Calculated properties

crystal & symmetry & case & method & remark & result \\
\hline
alpha-Al2O3 & - & tantalum-on-aluminum substitution, charge -3, spin 1/2, about C1 symmetry, nucleus: O with 3 Al at 1.80 to 2.10 Å and 1 Ta at 2.15 Å, 2.15 Å from the atom with the most spin & HSE & this charge is never the stable one & a_iso(¹⁷O) -15.6 MHz; anisotropic ¹⁷O hyperfine coupling constant b (A∥ = a + 2b) -6.60 MHz; ¹⁷O NQCC 2.83 MHz; EFG asymmetry parameter η 0.53; atomic spin population (Voronoi partitioning) 0.057 electrons; s-projected spin magnetization within the atom's PAW sphere 0.002 electrons \\
ordered Hf0.5Zr0.5O2 & Pc & defect pair of an aluminum-on-zirconium substitution and an aluminum-on-zirconium substitution, polar orthorhombic phase, Hf and Zr in alternate (001) planes, charge -1, spin 1/2, about C1 symmetry, nucleus: O with 1 Al at 2.04 Å, 1 Zr at 2.04 Å, 1 Hf at 2.14 Å and 1 O at 2.24 Å, 2.24 Å from the atom with the most spin & DD-PBE0 on HSE06 geometries & this charge is never the stable one & a_iso(¹⁷O) -57.5 MHz; anisotropic ¹⁷O hyperfine coupling constant b (A∥ = a + 2b) -36.8 MHz; ¹⁷O NQCC -2.61 MHz; atomic spin population (Voronoi partitioning) 0.221 electrons \\
α-quartz SiO2 & P3221 & N on O's site next to interstitial Na, charge -1, spin 1/2, about C1 symmetry, nucleus: O with 2 Si at 1.59 to 1.71 Å, 1.71 Å from the atom with the most spin & PBEsol on HSE06 geometries & this charge is never the stable one & a_iso(¹⁷O) -129 MHz; anisotropic ¹⁷O hyperfine coupling constant b (A∥ = a + 2b) -16.7 MHz; ¹⁷O NQCC -4.27 MHz; atomic spin population (Voronoi partitioning) 0.133 electrons \\
HfSiO4 & I41/amd & Si on Hf's site next to Ti on Hf's site, charge +1, spin 1/2, about C1 symmetry, nucleus: O with 1 Si at 1.68 Å and 1 Hf at 2.16 Å, with the most spin & HSE & - & a_iso(¹⁷O) -51.6 MHz; anisotropic ¹⁷O hyperfine coupling constant b (A∥ = a + 2b) -120 MHz; ¹⁷O NQCC -12.8 MHz; EFG asymmetry parameter η 0.67; atomic spin population (Voronoi partitioning) 0.769 electrons; s-projected spin magnetization within the atom's PAW sphere 0.012 electrons \\
α-quartz GeO2 & P3121 & Hf on Ge's site next to Hf on Ge's site, charge +1, spin 1/2, about C1 symmetry, nucleus: O with 1 Ge at 1.73 Å and 1 Hf at 1.92 Å, 2.68 Å from the atom with the most spin & HSE & a lower, rearranged state exists & a_iso(¹⁷O) -3.51 MHz; anisotropic ¹⁷O hyperfine coupling constant b (A∥ = a + 2b) -6.59 MHz; ¹⁷O NQCC -4.79 MHz; EFG asymmetry parameter η 0.29; atomic spin population (Voronoi partitioning) 0.035 electrons; s-projected spin magnetization within the atom's PAW sphere 0.001 electrons \\
monoclinic HfO2 & - & defect pair of a tantalum-on-hafnium substitution and an aluminum-on-hafnium substitution, charge -1, spin 1/2, about C1 symmetry, nucleus: O with 1 Al at 2.10 Å, 2 Hf at 2.15 to 2.36 Å and 1 Ta at 2.23 Å, 2.23 Å from the atom with the most spin & PBEsol on HSE06 geometries & - & a_iso(¹⁷O) 0.61 MHz; anisotropic ¹⁷O hyperfine coupling constant b (A∥ = a + 2b) -3.36 MHz; ¹⁷O NQCC 1.64 MHz; atomic spin population (Voronoi partitioning) 0.031 electrons \\
monoclinic ZrO2 & - & defect pair of an yttrium-on-zirconium substitution and a scandium-on-zirconium substitution, charge -1, spin 1/2, about C1 symmetry, nucleus: O with 3 Zr at 2.06 to 2.18 Å, 2.68 Å from the atom with the most spin & HSE & this charge is never the stable one & a_iso(¹⁷O) -9.48 MHz; anisotropic ¹⁷O hyperfine coupling constant b (A∥ = a + 2b) -9.28 MHz; ¹⁷O NQCC 0.83 MHz; EFG asymmetry parameter η 0.80; atomic spin population (Voronoi partitioning) 0.053 electrons; s-projected spin magnetization within the atom's PAW sphere 0.002 electrons \\
bixbyite In2O3 & Ia-3 & Al on In's site next to Zn on In's site, charge 0, spin 1/2, on the In site with 6 O at a mean 2.18 Å and the In site with 6 O at a mean 2.19 Å, about C1 symmetry, nucleus: O with 1 Al at 1.99 Å and 2 In at 2.24 to 2.35 Å, with the most spin & DD-PBE0 on HSE06 geometries & a lower, rearranged state exists & a_iso(¹⁷O) -47.2 MHz; anisotropic ¹⁷O hyperfine coupling constant b (A∥ = a + 2b) -120 MHz; ¹⁷O NQCC -12.8 MHz; atomic spin population (Voronoi partitioning) 0.801 electrons \\
rock salt MgO & - & palladium-on-magnesium substitution, charge +1, spin 1/2, about D4h symmetry, nucleus: O with 1 Pd at 2.05 Å and 5 Mg at 2.12 to 2.19 Å, 2.05 Å from the atom with the most spin, mean of 4 alike & HSE & - & a_iso(¹⁷O) -12.6 MHz; anisotropic ¹⁷O hyperfine coupling constant b (A∥ = a + 2b) -3.92 MHz; ¹⁷O NQCC -5.96 MHz; EFG asymmetry parameter η 0.01; atomic spin population (Voronoi partitioning) 0.017 electrons; s-projected spin magnetization within the atom's PAW sphere 0.002 electrons \\
hexagonal La2O3 & P-3m1 & Y on La's site next to Y on La's site, charge +1, spin 1/2, about Cs symmetry, nucleus: O with 2 Y at 2.28 Å, 1 O at 2.36 Å and 2 La at 2.50 to 2.74 Å, 2.36 Å from the atom with the most spin & DD-PBE0 on HSE06 geometries & - & a_iso(¹⁷O) -50.8 MHz; anisotropic ¹⁷O hyperfine coupling constant b (A∥ = a + 2b) -59.4 MHz; ¹⁷O NQCC -6.69 MHz; atomic spin population (Voronoi partitioning) 0.376 electrons \\
beta-Ga2O3 & C2/m & Cl on O's site next to Mg on Ga's site, charge +1, spin 1/2, on the O site with 3 Ga at a mean 1.91 Å and the Ga site with 6 O at a mean 2.00 Å, about C1 symmetry, nucleus: O with 3 Ga at 1.85 to 1.93 Å, 2.74 Å from the atom with the most spin & r2SCAN on HSE06 geometries & in a test radical the isotropic part was over 25% off the all-electron value & a_iso(¹⁷O) -6.67 MHz; anisotropic ¹⁷O hyperfine coupling constant b (A∥ = a + 2b) -8.58 MHz \\
rutile SnO2 & - & bismuth-on-tin substitution, charge 0, spin 1/2, about D2h symmetry, nucleus: O with 2 Sn at 2.04 Å and 1 Bi at 2.16 Å, 2.16 Å from the atom with the most spin, mean of 2 alike & HSE & - & a_iso(¹⁷O) -84.8 MHz; anisotropic ¹⁷O hyperfine coupling constant b (A∥ = a + 2b) -14.9 MHz; ¹⁷O NQCC 6.59 MHz; EFG asymmetry parameter η 0.10; atomic spin population (Voronoi partitioning) 0.091 electrons; s-projected spin magnetization within the atom's PAW sphere 0.010 electrons \\
antiferrodistortive SrTiO3 & - & rhodium-on-titanium substitution, charge +1, spin 1, about C1 symmetry, nucleus: O with 1 Rh at 1.95 Å, 1 Ti at 2.02 Å and 3 Sr at 2.69 to 2.77 Å, 1.95 Å from the atom with the most spin, mean of 2 alike & PBEsol on HSE06 geometries & some of the distortion may be the host's own & a_iso(¹⁷O) -1.06 MHz; anisotropic ¹⁷O hyperfine coupling constant b (A∥ = a + 2b) -5.19 MHz; ¹⁷O NQCC -5.96 MHz; atomic spin population (Voronoi partitioning) 0.063 electrons \\
wurtzite ZnO & P63mc & Li on Zn's site next to Na on Zn's site, charge -1, spin 1/2, about C1 symmetry, nucleus: O with 4 Zn at 1.95 to 1.99 Å, 3.0 Å from the atom with the most spin & r2SCAN on HSE06 geometries & in a test radical the isotropic part was over 25% off the all-electron value & a_iso(¹⁷O) -3.29 MHz; anisotropic ¹⁷O hyperfine coupling constant b (A∥ = a + 2b) -6.52 MHz \\
ZrSiO4 & I41/amd & N on O's site next to P on Si's site, charge +1, spin 1/2, about Cs symmetry, nucleus: O with 1 P at 1.54 Å and 2 Zr at 2.20 to 2.42 Å, 2.43 Å from the atom with the most spin & DD-PBE0 on HSE06 geometries & - & a_iso(¹⁷O) 0.19 MHz; anisotropic ¹⁷O hyperfine coupling constant b (A∥ = a + 2b) -3.52 MHz; ¹⁷O NQCC -5.28 MHz; atomic spin population (Voronoi partitioning) 0.018 electrons \\
rutile TiO2 & P42/mnm & Mn on Ti's site, charge 0, spin 3/2, about D2h symmetry, nucleus: O with 1 Mn at 1.90 Å and 2 Ti at 1.93 to 2.00 Å, 1.9 Å from the atom with the most spin, mean of 4 alike & HSE & - & a_iso(¹⁷O) 0.54 MHz; anisotropic ¹⁷O hyperfine coupling constant b (A∥ = a + 2b) 3.40 MHz; ¹⁷O NQCC -4.09 MHz; EFG asymmetry parameter η 0.75; atomic spin population (Voronoi partitioning) 0.006 electrons; s-projected spin magnetization within the atom's PAW sphere -0.001 electrons \\
InGaZnO4 & P2/m & Li on Zn's site next to interstitial F, Ga and Zn ordered in rows, charge +1, spin 3/2, about C1 symmetry, nucleus: O with 2 Ga at 1.85 to 2.10 Å, 3.9 Å from the atom with the most spin & PBEsol on HSE06 geometries & - & a_iso(¹⁷O) -8.49 MHz; anisotropic ¹⁷O hyperfine coupling constant b (A∥ = a + 2b) -21.6 MHz; ¹⁷O NQCC -4.72 MHz; atomic spin population (Voronoi partitioning) 0.429 electrons \\